a free-standing (001) film of 6 cation layers cut from tetragonal (P42/nmc) ZrO2, indexed on a 3.6 × 3.6 × 5.2 Å cell, with 2 H2O taken up on each face per 26 Å² cell by PBEsol on r²SCAN+rVV10 geometries (remark: the same calculation in r2SCAN+rVV10 missed its lab check; the film left that phase as it relaxed, and what it became depends on the search) => energy change from the bare film (per H2O taken up, negative if favorable) -1.397 eV
t-HfO2 (110) slab in vacuum (P42/nmc, 6 cation layers), indices w.r.t. 3.6×3.6×5.2 Å cell, O swapped for 2 F on both sides, 1× per side per 26 Å² by HSE06 on r²SCAN+rVV10 geometries (remark: not checked against measurements; it may have no barrier to the lower form; the bare film was held to its symmetry; only metastable) => energy change from the bare film (per O replaced by 2 F, taking up HF and giving off H2O, negative if favorable) -2.505 eV, change in ionisation energy from the bare film (from the bulk band edge, mean of both faces) 0.39 eV